DFT results

Calculations on an adlayer of atomic F on Al/Cu-terminated η2-CuAl(001) (axes b < c < a) (1.23 nm² cell) with r2SCAN+rVV10//rev-vdW-DF2 (remark: not checked against measurements) yield a mean formation energy per adsorbate (0.8 per nm², against F2(g)) of -4.80 eV, a mean formation energy per adsorbate (2.4 per nm², against F2(g)) of -4.72 eV and a mean formation energy per adsorbate (4.1 per nm², against F2(g)) of -4.63 eV.
Calculations on Al(CH$_{3}$)* on Rh(100) (supercell area of 1.16 nm²) with RPBE//rev-vdW-DF2 (remark: not checked against measurements) yield a mean formation energy per adsorbate (0.9 per nm², against Al(s), CH4(g) and H2(g)) of -1.30 eV, a mean formation energy per adsorbate (6.9 per nm², against Al(s), CH4(g) and H2(g)) of -1.34 eV, a mean formation energy per adsorbate (8.6 per nm², against Al(s), CH4(g) and H2(g)) of -1.09 eV and a mean formation energy per adsorbate (10.3 per nm², against Al(s), CH4(g) and H2(g)) of -0.75 eV.
With rev-vdW-DF2, we obtain for an adlayer of Me-amd on Al/Cu-terminated θ-CuAl2(101) (1.88 nm² cell, Me-amd: N,N'-dimethylacetamidinate) (remark: not checked against measurements; the surface itself rearranges) a mean formation energy per adsorbate (1.6 per nm², against CH4(g), NH3(g) and H2(g)) of 2.89 eV, a mean formation energy per adsorbate (3.7 per nm², against CH4(g), NH3(g) and H2(g)) of 3.31 eV and a mean formation energy per adsorbate (4.3 per nm², against CH4(g), NH3(g) and H2(g)) of 3.53 eV.
Calculations on C overlayer of adatoms on Al-terminated Ni$_{2}$Al$_{3}$(10$\bar{1}$1) (supercell area of 1.21 nm²) with RPBE//rev-vdW-DF2 (remark: not checked against measurements; the surface itself rearranges; lies above a mixture of thinner and denser layers in rev-vdW-DF2) yield a mean formation energy per adsorbate (5.8 per nm², against CH4(g) and H2(g)) of 2.15 eV and a mean formation energy per adsorbate (8.3 per nm², against CH4(g) and H2(g)) of 2.31 eV.
With RPBE//rev-vdW-DF2, we obtain for atomic O adlayer on Al/Ru-terminated RuAl(110) (supercell area of 1.01 nm²) (remark: not checked against measurements) a mean formation energy per adsorbate (1.0 per nm², against O2(g)) of -2.64 eV, a mean formation energy per adsorbate (3.9 per nm², against O2(g)) of -2.65 eV, a mean formation energy per adsorbate (5.9 per nm², against O2(g)) of -2.67 eV and a mean formation energy per adsorbate (7.9 per nm², against O2(g)) of -2.66 eV.
Calculations on atomic oxygen adsorbed on ZrAl$_{3}$(110) (D0_23 structure, Al termination) (supercell area of 1.47 nm²) with rev-vdW-DF2 (remark: not checked against measurements; the surface itself rearranges; lies above a mixture of thinner and denser layers in rev-vdW-DF2) yield a mean formation energy per adsorbate (8.2 per nm², against O2(g)) of -4.38 eV, a mean formation energy per adsorbate (12.2 per nm², against O2(g)) of -4.41 eV and a mean formation energy per adsorbate (16.3 per nm², against O2(g)) of -4.47 eV.